First-principles data

formula; system; theory; remark; Cu 2p3/2 BE (vs. E_F, one-point calibration to experiment) [eV]; Cu 2p3/2 chemical shift referenced to the substrate's own Cu 2p3/2 line [eV]; initial-state contribution to the Cu 2p3/2 core-level shift relative to the substrate peak [eV]; Cu 2p3/2 XPS shift due to final-state effects, measured from the substrate's own peak [eV]
uncovered (111) face of copper; "surface Cu atom (bonded to 9 Cu, and to Mg of the adsorbate; level with the adsorbate-free surface's top heavy atom; one of 4 alike) beside intact adsorbed MgCp2, surface coverage 1.14 nm⁻²"; r2SCAN ΔSCF on r2SCAN+rVV10 geometries; "its lab check passed, but had no case like this; partly dissociated, with a bond stretched by over 18%; at best metastable, as a reacted form is lower"; 932.58; -0.22; -0.29; 0.07